DFT results

We ran MACE-MPA-0 (machine-learned potential) on neutral antisite indium on the thallium sublattice in RbTlIn2I4 (space group P2/m) (32-atom cell, from the pure elements) and found that its defect formation energy is 0.42 eV.

We ran GGA-PBEsol on InAl2P2As (space group Cm) and found that its lowest optical phonon at the zone centre (negative if imaginary) is 77.43 cm⁻¹.